First-principles data

- aqueous-phase [Fe(C4H14N3)(OH)(H2O)3]3+, octahedral, sextet, ligand bound by 2 amine N, protonated at amine N; ligand, in any protonation state: diethylenetriamine: B3LYP-D4/C-PCM with 12 explicit outer waters ⟨r(Fe–N_amine)⟩ 2.203 angstrom, d_avg(Fe–OH) 1.898 angstrom, mean iron–oxygen distance for inner-sphere water ligands 2.079 angstrom, number of H-bonds donated to outer-shell waters 8, H-bond count with outer waters (solute as acceptor) 2